Calculated properties

Cu1 O8 S2 Zn1 [P2_1/c] by r2SCAN+U => mean net atomic charge of Cu from Bader analysis 1.37 e, mean net atomic charge of Zn from Bader analysis 1.50 e, mean net atomic charge of S from Bader analysis 4.10 e, mean net atomic charge of O from Bader analysis -1.38 e
PtAgZn6 [P-6m2] by r2SCAN meta-GGA => mean net atomic charge of Pt from Bader analysis -1.09 e, mean net atomic charge of Ag from Bader analysis -0.41 e, mean net atomic charge of Zn from Bader analysis 0.25 e
Na1 Se4 Tl2 U1 [P2/m] by r2SCAN+rVV10 => mean net atomic charge of Na from Bader analysis 0.85 e, mean net atomic charge of Tl from Bader analysis 0.57 e, mean net atomic charge of U from Bader analysis 1.97 e, mean net atomic charge of Se from Bader analysis -0.99 e
Al3 Ti2 Zr1 [Cmmm] by r2SCAN meta-GGA => mean net atomic charge of Zr from Bader analysis 0.69 e, mean net atomic charge of Ti from Bader analysis 0.80 e, mean net atomic charge of Al from Bader analysis -0.77 e
Cr1 O3 [Pnma] by r2SCAN+rVV10 => mean net atomic charge of Cr from Bader analysis 2.21 e, mean net atomic charge of O from Bader analysis -0.74 e
Au2 Cs3 I7 [I4/mmm] by r2SCAN+rVV10 => mean net atomic charge of Cs from Bader analysis 0.83 e, mean net atomic charge of Au from Bader analysis 0.11 e, mean net atomic charge of I from Bader analysis -0.39 e
Ag1 Pd1 Zn4 [C2/m] by r2SCAN meta-GGA => mean net atomic charge of Pd from Bader analysis -0.60 e, mean net atomic charge of Ag from Bader analysis -0.31 e, mean net atomic charge of Zn from Bader analysis 0.23 e
Ba2 Ni1 O6 Ru1 [Fm-3m] by r2SCAN+U => mean net atomic charge of Ba from Bader analysis 1.60 e, mean net atomic charge of Ni from Bader analysis 1.40 e, mean net atomic charge of Ru from Bader analysis 2.19 e, mean net atomic charge of O from Bader analysis -1.13 e
Ga2 Mn2 Si1 [P-3m1] by r2SCAN meta-GGA => mean net atomic charge of Mn from Bader analysis 0.15 e, mean net atomic charge of Ga from Bader analysis 0.01 e, mean net atomic charge of Si from Bader analysis -0.31 e
C1 Mo2 Pr1 Si2 [P4/mmm] by r2SCAN meta-GGA => mean net atomic charge of Pr from Bader analysis 1.59 e, mean net atomic charge of Mo from Bader analysis 0.63 e, mean net atomic charge of Si from Bader analysis -0.68 e, mean net atomic charge of C from Bader analysis -1.49 e
Cu2MnIn [Fm-3m] by r2SCAN meta-GGA => mean net atomic charge of Cu from Bader analysis -0.39 e, mean net atomic charge of Mn from Bader analysis 0.62 e, mean net atomic charge of In from Bader analysis 0.15 e
Ag1 Ba2 Mg3 Sn4 [P-4m2] by r2SCAN meta-GGA => mean net atomic charge of Ba from Bader analysis 1.23 e, mean net atomic charge of Mg from Bader analysis 1.42 e, mean net atomic charge of Ag from Bader analysis -0.48 e, mean net atomic charge of Sn from Bader analysis -1.56 e
Pd2 Pt2 Sn1 [C2/m] by r2SCAN meta-GGA => mean net atomic charge of Pd from Bader analysis -0.11 e, mean net atomic charge of Pt from Bader analysis -0.42 e, mean net atomic charge of Sn from Bader analysis 1.06 e
Rb4NpSe5 [I4] by r2SCAN+rVV10 => mean net atomic charge of Rb from Bader analysis 0.79 e, mean net atomic charge of Np from Bader analysis 1.86 e, mean net atomic charge of Se from Bader analysis -1.00 e
Ba8 In2 Ni1 [C2/m] by r2SCAN meta-GGA => mean net atomic charge of Ba from Bader analysis 0.69 e, mean net atomic charge of Ni from Bader analysis -1.63 e, mean net atomic charge of In from Bader analysis -1.94 e
Nb2 Si6 V1 [C222] by r2SCAN meta-GGA => mean net atomic charge of Nb from Bader analysis 0.88 e, mean net atomic charge of V from Bader analysis 0.93 e, mean net atomic charge of Si from Bader analysis -0.45 e
Mg2Ag3Zn4 [C2/m] by r2SCAN meta-GGA => mean net atomic charge of Mg from Bader analysis 1.57 e, mean net atomic charge of Ag from Bader analysis -0.74 e, mean net atomic charge of Zn from Bader analysis -0.23 e
Fe1 Nb2 S4 [P-3m1] by r2SCAN+rVV10 => mean net atomic charge of Fe from Bader analysis 1.00 e, mean net atomic charge of Nb from Bader analysis 1.53 e, mean net atomic charge of S from Bader analysis -1.01 e
Bi1 Ru1 Sc2 [P4/mmm] by r2SCAN meta-GGA => mean net atomic charge of Sc from Bader analysis 1.44 e, mean net atomic charge of Ru from Bader analysis -1.98 e, mean net atomic charge of Bi from Bader analysis -0.91 e
Te9 V2 [C2/c] by r2SCAN+rVV10 => mean net atomic charge of V from Bader analysis 1.15 e, mean net atomic charge of Te from Bader analysis -0.26 e
Br6 Ge1 Hf1 [C2/m] by r2SCAN+rVV10 => mean net atomic charge of Hf from Bader analysis 2.30 e, mean net atomic charge of Ge from Bader analysis 1.06 e, mean net atomic charge of Br from Bader analysis -0.56 e
Ba1 O1 S1 Sn1 [Pbcm] by r2SCAN+rVV10 => mean net atomic charge of Ba from Bader analysis 1.51 e, mean net atomic charge of Sn from Bader analysis 1.11 e, mean net atomic charge of O from Bader analysis -1.36 e, mean net atomic charge of S from Bader analysis -1.26 e
Ag1 Ge1 Sr1 [Imm2] by r2SCAN meta-GGA => mean net atomic charge of Sr from Bader analysis 1.36 e, mean net atomic charge of Ag from Bader analysis -0.56 e, mean net atomic charge of Ge from Bader analysis -0.80 e
Ir2 Rh1 Zn1 [C2/m] by r2SCAN meta-GGA => mean net atomic charge of Rh from Bader analysis -0.04 e, mean net atomic charge of Ir from Bader analysis -0.27 e, mean net atomic charge of Zn from Bader analysis 0.59 e